reaction Ru(C2H5)Cp(CO)2* → Ru(cyclo[CCHCHCHCH])(C2H5)(CO)2* + H* on Ru(0001) precovered with 10.1 O per nm², simulation cell of 1.59 nm² in the surface plane by harmonic transition-state theory on rev-vdW-DF2 (remark: this method missed its lab check on clean surfaces' barriers; may be too fast, as any rise to the separated fragments isn't counted) => log10(k_1/s⁻¹), forward step, T = 200 °C 3.3, log10(k_1/s⁻¹), forward step, T = 300 °C 5.4, log10(k_1/s⁻¹), forward step, T = 400 °C 6.9